DFT results

tetragonal YLa₂MgN (space group #123) was studied in SevenNet-l3i5 (machine-learned potential), where its lowest optical phonon at the zone centre (negative if imaginary) equals -113.1 cm⁻¹.
Within r²SCAN, trigonal Ru₃As₂ (space group #164) is found to have a lowest optical phonon at the zone centre (negative if imaginary) of 125.7 cm⁻¹.
Within PBEsol, monoclinic BiLa₃Se₃ (space group #12) is found to have a lowest optical phonon at the zone centre (negative if imaginary) of 26.66 cm⁻¹.
Within LDA, tetragonal Al₂CuAsSe₂ (space group #119) is found to have a lowest optical phonon at the zone centre (negative if imaginary) of 61.53 cm⁻¹.